amorphous HfO₂ surface with an OH density of 6.7 nm⁻², reaction [C6H4FN]H* + Hf(NMe2)4 → [C6H4FN]Hf(NMe2)3* + HNMe2 (Hf(NMe2)4 = tetrakis(dimethylamido)hafnium) at a full inhibitor layer of FC6H4NH2 (bound by FC6H4NH2 + OH* → C6H5NF* + H2O; 3.3 per nm²), in-plane cell area 1.19 nm², pressure of the gas 10 Pa
functional: transition-state theory on HSE06-D3(BJ)//r2SCAN+rVV10
remark: not checked against measurements; an unconfirmed saddle; one patch of a glass that a learned potential made; other bonds change too; with estimated vibrations
base-10 logarithm of the per-site net rate in s⁻¹ at 150 °C, assuming no competing reactions: -14.6
base-10 logarithm of the per-site net rate in s⁻¹ at 250 °C, assuming no competing reactions: -13.2
base-10 logarithm of the per-site net rate in s⁻¹ at 350 °C, assuming no competing reactions: -12.3